Computed values

Task: estimate the LDA result for rhombohedral Sc₄Ba₃O₉ [R-3m, #166] (remark: doubtful).
Answer: mean electron effective mass 1.52 electron masses

Q: What does HSE give for the tetragonal Cu₃AgPd₂(1 0 1) surface [P4/mmm, #123] (8.5 Å thick film)?
A: The density of states within about 0.2 eV of the Fermi level is 0.203 states/eV per atom.

Q: What does BLYP give for tetragonal W₇Nb [P4/mmm, #123]?
A: The density of states within about 0.4 eV of the Fermi level is 0.436 states/eV per atom.

Task: estimate the r²SCAN result for a neutral Y-on-Os antisite in Ra2YOsO6 [I4/mmm] (40-atom cell, from the pure elements) (remark: not the ground state).
Answer: formation energy -3.13 eV

Q: What does rVV10 give for a 2D form of monoclinic PtS₂Cl₂ [C2/m, #12] (N = 2 layers)?
A: The ionization potential is 7.02 eV.

Task: estimate the r²SCAN result for monoclinic In₂MgSe₂Te₂ [C2, #5].
Answer: shear modulus (Hill average) 14.49 GPa, Young's modulus (Hill average) 36.98 GPa, Poisson's ratio (Hill average) 0.276, longitudinal speed of sound in a polycrystal 3.106 km/s, transverse speed of sound in a polycrystal 1.728 km/s and elastic Debye temperature 179.3 K

Task: estimate the GGA-PBEsol result for the (10-11) surface of Fe2Sb3 [R-3c] (10.4 Å film).
Answer: surface energy 1.33 J/m²

Q: What does LDA give for an aluminum-for-germanium substitution in a sheet of GeSe (x_Al = 6.25%)?
A: The net spin moment of the cell is 1 μB and the largest spin moment on one atom is 0.172 μB.

Q: What does r²SCAN+SOC give for a neutral Na vacancy (11-fold site) in CsNa2Bi [P-3m1] (32-atom cell)?
A: The calculated gap between filled and empty levels is 0.000 eV.

Task: estimate the r²SCANh result for trigonal ReAgKCl₆ [P312, #149].
Answer: net magnetic moment 0.33 μB per atom

Task: estimate the r²SCAN+rVV10 result for a molybdenum-for-vanadium substitution in monoclinic VTi₄Ge₃ [C2/c, #15] (site fraction 1/4).
Answer: substitution energy 0.18 eV

Q: What does GGA-PBEsol give for a neutral vacancy on the phosphorus sublattice in a sheet of SiP (supercell size: 64 atoms, chemical potential limit: P-rich) (remark: doubtful)?
A: The formation energy is 2.67 eV.

Q: What does r²SCAN give for the (001) surface of TaNiB [Cmcm] (7.6 Å film)?
A: The mean distance to the nearest neighbour is 2.109 Å, the distance between the film's outermost nuclei is 6.051 Å and the shortest distance between two atoms is 1.766 Å.

Q: What does HSE give for the monoclinic CdAs₂(0 0 1) surface [P2₁/c, #14] (8.2 Å thick film) (remark: doubtful: the cells may differ in a second way, such as a distortion that only some of them made, so their differences needn't come from the stated change)?
A: The ionization potential is 4.87 eV.

Task: estimate the LDA result for the (10-10) surface of RhAl2 [P-62m] (18.4 Å film).
Answer: work function 4.79 eV

Q: What does HSE give for a neutral tellurium-on-mercury antisite defect in monoclinic Zn₂HgTe₃ [Cm, #8] (supercell size: 30 atoms)?
A: The calculated widest gap near the Fermi level is 1.303 eV and the calculated gap between filled and empty levels is 1.303 eV.